* RuIrO₄ (space group No. 65), neutral C interstitial defect, relative to the pure elements, supercell of 24 atoms: r²SCAN (remark: doubtful) formation energy 3.79 eV
* SrAuF4 (space group I4/mcm), neutral Sr vacancy, 24-atom cell: optB88-vdW D(E) averaged from about 0.4 eV below to about 0.4 eV above EF 0.454 states/eV per atom
* Mn₂Fe₄PdNi₅ (space group No. 10): GGA-PBEsol D(E) averaged from about 0.4 eV below to about 0.4 eV above EF 1.117 states/eV per atom, spin polarisation of the electronic states near the Fermi level 8.99 %, largest local magnetic moment (spin contribution) 2.629 μ_B
* 3R-AgInO₂, Bi substituting for Ag, 1 in every 7 substituted: rev-vdW-DF2 (remark: doubtful: the moment doesn't fit the electron count, so bands are partly filled on this k-mesh) total magnetic moment per cell 1.481 μ_B, largest local magnetic moment (spin contribution) 0.404 μ_B
* Sc₂FeCo₃(101̄0) slab (space group No. 194), 4.2-Å-thick slab: HSE (remark: doubtful) workfunction 3.18 eV
* Cu2B2S3Se (space group C2), Te substituting for S (site 2 of 2), 1 in 12: HSE theoretical widest band gap in the vicinity of the Fermi level 2.406 eV, theoretical ε(lowest unoccupied) − ε(highest occupied) 2.406 eV
* Mg₂ZnHgSi₄As₈ (space group No. 6): N12 G_Hill 26.44 GPa, modulus of elasticity (Hill average) 69.05 GPa, maximum phonon frequency at Γ (simulation cell) 456.7 1/cm, ν (Hill average) 0.306, isotropic aggregate VP 4.499 km s⁻¹, shear sound speed (polycrystalline) 2.380 km s⁻¹
* KNa₂YBrCl₅ (space group No. 1): vdW-DF-C09 theoretical band-gap energy 4.88 eV
* WPd₈ (space group No. 139): TASK D(E) averaged from about 0.2 eV below to about 0.2 eV above EF 0.652 states/eV per atom
* Ga₄AlSb₅ (space group No. 8), neutral vacancy on the Ga sublattice (site 3 of 4), relative to the pure elements, supercell of 30 atoms: PET-OMat-S (machine-learned potential) formation energy 1.98 eV
* Co₂PtNi₂Al₅(101) slab (space group No. 123), 8.3-Å-thick slab: GGA-PBEsol mean nearest-neighbor separation 2.434 Å, separation of the film's two opposite outermost atomic planes 8.026 Å, shortest interatomic distance 2.363 Å
* Mo₂CuAl₉ (space group No. 149), neutral vacancy on the Mo sublattice (next to 12 Al), cell size N_atoms = 36: HSE D(E) averaged from about 0.4 eV below to about 0.4 eV above EF 0.352 states/eV per atom
* MnRh₅Cu₂ (space group No. 139): r²SCAN (remark: doubtful) mean atomic volume 13.2 Å3/atom
* MgMn₂O₈ (space group No. 164), nanosheet, layer count 1: DFT-LDA (remark: doubtful: it includes the strain energy of another functional's geometry) ΔEf -1.62 eV atom⁻¹
* CsKCuBrCl₆ (space group No. 119): HSE (remark: doubtful: the cell and its end members may not have kept one structure) excess enthalpy over a mechanical mixture of I4/mmm Cs₂CuBrCl₆ and I4/mmm K₂CuBrCl₆ 1.505 meV per atom
* TiAl₃ (space group No. 139), Sc substituting for Al (site 2 of 5), doped with 8.33% scandium: HISS D(E) averaged from about 0.4 eV below to about 0.4 eV above EF 0.360 states/eV per atom
* Pb₃SnS₄ (space group No. 12): HSE03 theoretical lowest direct bandgap 0.408 eV
* Ti₄O₅(001) slab (space group No. 87), 6.2-Å-thick slab: PBEsol+DMFT theoretical band-gap energy 0.00 eV
* CrNiP(010) slab (space group No. 62), 3.5-Å-thick slab: GGA-PBEsol (remark: not the ground state) workfunction 4.66 eV
* MgGa₂HfO₆ (space group No. 146): GGA-PBEsol mean atomic volume 10.5 Å3/atom
* Ta₅NbMo₆ (space group No. 71), neutral B interstitial defect, cell size N_atoms = 24: r²SCAN greatest distance moved by any host atom 0.443 Å
* ZrTaV₂Ge₂ (space group No. 99), neutral vacancy on the Ge sublattice (next to 4 Ta, 4 V and 1 Zr), cell size N_atoms = 24: mBEEF D(E) averaged from about 0.4 eV below to about 0.4 eV above EF 0.592 states/eV per atom
* ZrHf2Se6 (space group P-31m): rev-vdW-DF2 bulk modulus B0 34 GPa
* CdZn₃S₂Te₂ (space group No. 156), neutral vacancy on the S sublattice (next to 3 Cd and 1 Zn), cell size N_atoms = 32: DFT-LDA theoretical ε(lowest unoccupied) − ε(highest occupied) 0.187 eV